DFT results

Compound & Space group & Method & Lowest zone-center optical phonon frequency (negative if imaginary) [cm⁻¹] \\
\hline
intermetallic RuIrZnSn & P4mm, No. 99 & GGA-PBEsol & 94.14 \\
titanium palladium silicide TiPdSi$_2$ & P2$_1$/m, No. 11 & PET-MAD-S 1.6 (machine-learned potential) & 74.99 \\
indium gallium aluminum nitride InGaAlN$_3$ & P2$_1$, No. 4 & SevenNet-l3i5 (machine-learned potential) & 116.5 \\
Pb$_5$SSe$_2$Te$_2$ & R3m, No. 160 & MACE-MPA-0 (machine-learned potential) & 21.14 \\
Cs$_2$Pt$_3$S$_2$Se$_2$ & Fmm2, No. 42 & MACE-MPA-0+D3(BJ) (machine-learned potential) & 40.42 \\
Ti$_2$SO & Imm2, No. 44 & SevenNet-0+D3(BJ) (machine-learned potential) & 88.82 \\
In$_2$GaTe$_2$Se & P3m1, No. 156 & GGA-PBEsol & 62.70 \\
In$_3$NPAs & Imm2, No. 44 & GGA-PBEsol & 45.55 \\
Mg2CdZnO4 & P3m1 & GGA-PBEsol & 54.04 \\
intermetallic FeCo$_2$Pd$_2$ & C2/m, No. 12 & EAM (force field) & 103.5 \\
ordered SnS$_{0.6}$Se$_{1.4}$ & Cm, No. 8 & PET-OMAD-S+D3(BJ) (machine-learned potential) & 37.16 \\
Zn$_3$SeTe$_2$ & Imm2, No. 44 & Stillinger-Weber (force field) & 76.57 \\
intermetallic MnAuZn$_2$ & P4/mmm, No. 123 & GGA-PBEsol & 76.29 \\
ScZnAlO4 & R3m & MACE-MPA-0 (machine-learned potential) & 86.61 \\
HfTiS$_2$Se$_2$ & P2/m, No. 10 & PBE+D3(BJ) & 61.54 \\
intermetallic YGaPb & P$\bar{6}$2m, No. 189 & GGA-PBEsol & 29.60 \\